[MVS] CeOBiS2 in P4/nmm: magnetic moment = 0.2 Bohr magnetons per atom
[hybrid DFT (HSE06)] PtPdNiGa in Pmmm, orthorhombic: magnetic moment = 0.2 Bohr magnetons per atom